compound	space group	system	method	remark	result
one carbon atom incorporated on the ruthenium sublattice of RuAl at 4.3 Å below the aluminum-terminated (100) face	-	carbon relaxes away from the ideal site	r2SCAN+rVV10 on rescaled rev-vdW-DF2 geometries	the same calculation in rev-vdW-DF2 missed its lab check on pure metals	substitution energy E_subst with CH4 gas minus 2 H2 as the C source and solid Ru as the Ru sink 4.22 eV
low-density a-InGaZnO4 (ρ = 5.24 g/cm³)	-	O atom (bonded to 1 In, 1 Ga and 1 Zn at 1.81 to 2.08 Å), quenched sample no. 4, free of defects	HSE06 on r2SCAN geometries	such values missed their lab check; a learned potential made the glass	C_Q (e²qQ/h) of ¹⁷O 6.47 MHz
SrNbO3	Pnma	r2SCAN structure, axes a < c < b	HSE06 hybrid DFT	-	ballistic conductance per unit area across the (001) plane 0.512 ×10¹⁵ S/m²; ballistic conductance per unit area across the (100) plane 0.518 ×10¹⁵ S/m²; ballistic conductance per unit area across the (010) plane 0.444 ×10¹⁵ S/m²; ballistic conductance per unit area across the (110) plane 0.532 ×10¹⁵ S/m²; ballistic conductance per unit area across the (101) plane 0.451 ×10¹⁵ S/m²; ballistic conductance per unit area across the (011) plane 0.528 ×10¹⁵ S/m²
diamond cubic Si	-	H–H defect pair (H_i–H_i), lowest formation energy configuration for each q	r2SCAN meta-GGA	-	algebraically smallest eigenvalue of Pij, the elastic dipole tensor, in the 0 charge state (positive if the crystal expands) 2.7 eV; intermediate eigenvalue of the elastic dipole tensor in charge state 0 (positive for lattice expansion) 3.2 eV; highest principal component of the elastic dipole tensor, P_max (charge state 0, positive for expansion of the host) 3.2 eV
cod adsorbed on Si-terminated PtSi(011) (axes b < a < c)	-	cod: 1,5-cyclooctadiene	rev-vdW-DF2	-	ΔZPE of adsorption 0.03 eV; net QTAIM charge on the adsorbate -1.07 e; adsorbate-induced work function change, one adsorbate per 1.58 nm² -0.41 eV; highest-frequency harmonic mode of the adsorbate 3058 cm-1
HfSiO4	I41/amd	vacancy of Hf, charge -1, spin 1/2, about C1 symmetry, nucleus: Hf with 8 O at 1.97 to 2.36 Å, 2.36 Å from the atom with the most spin	DD-PBE0 on HSE06 geometries	this charge is never the stable one; the isotropic part lacks core polarization	A_iso(¹⁷⁷Hf) -12.1 MHz; dipolar ¹⁷⁷Hf hyperfine coupling constant T (A∥ = a_iso + 2T) -0.48 MHz
Nb4N5	I4/m	r2SCAN structure	r2SCAN + SOC + Boltzmann transport with a constant mean free path	the same calculation in r2SCAN missed its lab check; so anisotropic that a polycrystal's value can lie far from the mean	apparent carrier conc. n_Hall at 295 K (from magnitude of avg. RH) 1.15 ×10²² cm⁻³
zinc-blende GaP	-	B in an interstitial position, most stable configuration on the diffusion path	DFT (PBEsol)	not checked against measurements	Ω_rel for q = +1 with EF at the valence-band maximum 15.8 Å³; ΔV_rel (q = +1, EF = EC) 12.4 Å³